DFT results

- delafossite CuAlO2 [R-3m]: PBE+U (remark: doubtful: it includes the strain energy of another functional's geometry) E − E(P3m1) -402.3 meV/atom